DFT results

Within r2SCAN, a (1 0 0) slab of AuPd$_5$ (space group Cmmm) (7.8 Å thick film) is found to have a surface energy of 1.66 J/m².